Calculated properties

With r2SCAN, we obtain for the (131) surface of Cr2B3 [Cmcm] (ending in B over CrB2) a moment within spheres of topmost atoms (Cr) of 1.42 μB.

With r2SCAN+U, we obtain for the (101) surface of PbCrO(BO3) [Pnma] (ending in B over Pb) a moment within spheres of topmost atoms (Cr) of 2.41 μB.